{"compound": "SrSiSO2", "space_group": "P4/mmm, tetragonal", "method": "WC", "remark": "doubtful: it includes the strain energy of another functional's geometry", "SrSiO3–SrSiS3 mixing energy (Pm-3m endmembers as reference) [meV per atom]": 346.5}
{"compound": "Sr2Si2S3O3", "space_group": "Fmmm", "method": "r2SCAN+D3(BJ)", "remark": "doubtful: it includes the strain energy of another functional's geometry", "SrSiO3–SrSiS3 mixing energy (Pm-3m endmembers as reference) [meV per atom]": 273.5}